Simulation summary

[PET-MAD-S 1.6 (machine-learned potential)] cubic LuYOsAu (F-43m): shear modulus (VRH average) = 36.85 GPa, E_VRH = 99.28 GPa, c11 = 142.3 GPa, c12 = 91.10 GPa, c44 = 47.04 GPa, Poisson's ratio from the Hill-averaged bulk and shear moduli = 0.347
[MACE-MPA-0+D3(BJ) (machine-learned potential)] Ba2OBr2 (Cmmm): formation enthalpy = -2.54 eV atom⁻¹
[MACE-MPA-0 (machine-learned potential)] Ba2InSbTe5 (Cmc21): shear modulus (VRH average) = 12.92 GPa, E_VRH = 33.31 GPa, Poisson's ratio from the Hill-averaged bulk and shear moduli = 0.290, vL (polycrystal) = 2.780 km s⁻¹, speed of sound (shear waves, polycrystal) = 1.513 km s⁻¹, elastic-constant Debye temperature TD = 150.0 K
[DFT-PBE] tetragonal CoNi3Si8 (P4/mmm), -1% (001) biaxial strain: DOS near EF (about ±0.4 eV) = 0.223 states/eV per atom, E_strain = 1.479 meV per atom, mean in-plane stress (negative in compression) = -1.675 GPa
[DFT-PBEsol] monteponite (CdO): vL (polycrystal) = 5.066 km s⁻¹, speed of sound (shear waves, polycrystal) = 2.428 km s⁻¹, elastic-constant Debye temperature TD = 345.7 K; vs expt.: Debye temperature = 255 K (NaCl structure, diffraction, neutral-atom scattering factors, X-ray Debye-Waller factors)
[revPBE] La2Ni2I (P-6m2): DOS near EF (about ±0.2 eV) = 0.922 states/eV per atom
[SCAN] D8m Mo5Si3: DOS near EF (about ±0.4 eV) = 0.828 states/eV per atom
[DFT-r2SCAN] TiNbGe2 (Cmmm): DOS near EF (about ±0.2 eV) = 0.494 states/eV per atom, mean Fermi velocity ⟨vF⟩ = 4.382 10⁵ m/s
[BLYP] ZrSi3C2Ge2 (R3m), at 16 GPa: DOS near EF (about ±0.2 eV) = 0.332 states/eV per atom
[DFT-PBEsol] cubic ZrNbF6 (Fm-3m): DOS near EF (about ±0.2 eV) = 0.974 states/eV per atom
[DFT-PBEsol] hexagonal ZrNiAl (P-62m), at the lattice parameters of YNiAl: DOS near EF (about ±0.2 eV) = 0.822 states/eV per atom
[DFT-PBE] tetragonal ordered Mo0.5W0.5O3 (P4mm), -1.6% (001) biaxial strain: lattice parameter a = 5.245 angstrom, lattice parameter c = 4.177 angstrom, volumetric mass density = 5.430 g/cm3, average nearest-neighbor distance ⟨dNN⟩ = 1.807 angstrom, minimum first-shell distance around W = 1.749 angstrom, distance from tungsten to the furthest atom in its first coordination sphere = 1.895 angstrom
[DFT-r2SCAN] rhombohedral CuAlTi2O6 (R3), -1.2% (0001) biaxial strain: volume per atom = 9.6 Å^3/atom
[DFT-r2SCAN] hexagonal TaTiC2 (P63mc), 5 GPa: DOS near EF (about ±0.2 eV) = 0.464 states/eV per atom
[revPBE] Cd2SeS (Pmn21), +1% biaxial strain in the (001) plane: computed direct gap Eg,dir = 0.840 eV
[DFT-PBE] orthorhombic W2MoO9 (Cmmm) (remark: doubtful: the gap is so narrow that the bands may be inverted): harmonic average of the effective mass of holes over crystal directions = 1.915 m₀
[DFT-PBEsol] tetragonal IrAgRuAl9 (P4mm): DOS near EF (about ±0.4 eV) = 0.402 states/eV per atom
[vdW-DF-cx] alpha-Mg (remark: doubtful): mean Fermi velocity ⟨vF⟩ = 9.261 10⁵ m/s
[DFT-PBEsol] monoclinic ordered Ge0.375Si0.625 (Cm), uniaxial strain ε = +0.75% along [100]: volume per atom = 21.1 Å^3/atom
[PET-OMat-S (machine-learned potential)] B20 RuSi, 4.5 GPa (remark: without LO-TO splitting): ω_max(Γ) = 438 1/cm
[MACE-MPA-0 (machine-learned potential)] trigonal Ba2SrSn3O9 (P-3m1) (remark: without LO-TO splitting): ω_max(Γ) = 710 1/cm
[RPBE] trigonal RuPt2Ni2Si4 (P3m1): DOS near EF (about ±0.2 eV) = 0.438 states/eV per atom
[DFT-PBEsol] Li2TaNbO6 (R3), -2% uniaxial strain along [0001]: mean transverse strain ε_trans = 0.586 %
[SevenNet-0 (machine-learned potential)] B-Ta2O5, +1.2% (001) biaxial strain: E_strain = 2.494 meV per atom, mean in-plane stress (negative in compression) = 2.666 GPa